orthorhombic LuOsB₂ (Pnma), face: (1 0 1) by DFT (r2SCAN) -> surface energy of the lowest termination of (101) 2.08 J/m²